Computed values

| Crystal | Symmetry | Method | Result |
|---|---|---|---|
| ZrAs2Se5 | P-1 | r2SCAN+rVV10 | mean atomic volume 28 Å^3/atom |
| AlSnO2 | P2_1/c | r2SCAN+rVV10 | crystal density 5.40 g/cc; energy relative to the most stable decomposition products 57 meV per atom; E_coh per atom 5.64 eV per atom; electronic density of states at the Fermi level N(E_F) 0.04 per eV per atom |
| CrNbRuSe6 | P-1 | r2SCAN+rVV10 | crystal density 6.27 g/cc; energy relative to the most stable decomposition products 50 meV per atom; E_coh per atom 4.43 eV per atom; electronic density of states at the Fermi level N(E_F) 0.26 per eV per atom |
| LuNi4Sn2 | I4/mcm | r2SCAN+DMFT at 600 K with a fixed double counting | minimum of the magnetic-ion character at the VBM and at the CBM (DMFT, 0 if gapless or if the gap is set by a wide band) 0.00 % |